{"compound": "Ir(111) with adsorbed IrF₅", "method": "detailed balance with unit sticking on rev-vdW-DF2", "remark": "this method missed its lab check on binding energies", "log10 k_des (s⁻¹) at 200 °C": -19.7, "log10 k_des (s⁻¹) at 300 °C": -13.1, "log10 k_des (s⁻¹) at 400 °C": -8.5}
{"compound": "CuGe₂La", "space_group": "Cmcm, no. 63", "system": "r2SCAN-relaxed structure, c < a < b", "method": "HSE06 + Boltzmann transport with a constant relaxation time", "remark": "the same calculation in r2SCAN missed its lab check on Hall coefficients for a constant mean free path; the mean Hall coefficient's sign depends on the scattering that is assumed; so anisotropic that a polycrystal's value can lie far from the mean", "low-field Hall coefficient R0 for H ∥ a at T = 295 K [×10⁻¹⁰ m³/C]": 4.31, "ordinary RH at 295 K (H ∥ b, low-field limit, negative if electron-like) [×10⁻¹⁰ m³/C]": 2.11, "low-field ordinary RH (295 K, H ∥ c) [×10⁻¹⁰ m³/C]": -3.22, "direction-averaged ordinary low-field Hall coefficient RH at 295 K (negative for electrons) [×10⁻¹⁰ m³/C]": 1.07}
{"compound": "Ru", "space_group": "P6₃/mmc, no. 194", "system": "Ge solute–vacancy exchange jump into a neighboring Ru site, 2.64 Å hop along (0.33, 0.67, 0.5) in fractional coordinates", "method": "RPBE", "remark": "not checked against measurements", "migration barrier [eV]": 0.49}
{"compound": "Ba-substituted perovskite SrTiO₃ (4 Ba on Sr sites per 8 formula units)", "system": "one quasi-random cell, (001) film clamped to the lattice of SrRuO3, space group P42mc, pseudocubic axes a ≤ b", "method": "LDA", "remark": "the same calculation in r2SCAN+rVV10 missed its lab check; for one orientation of the dopants; the cell is polar, so this may be a frozen ferroelectric's response; r2SCAN+rVV10 missed a lab check of how strain shifts anatase's soft mode; omits the quantum motion that keeps real SrTiO3 non-polar", "soft-mode frequency (E ∥ a) [1/cm]": 98, "soft-mode frequency along the b axis [1/cm]": 98, "frequency of the soft mode polarized along c [1/cm]": 106, "Δε_soft/ε_ion along a": 0.44, "soft-mode fraction of the ionic dielectric constant along b": 0.44, "soft-mode share of the c-axis lattice permittivity": 0.12}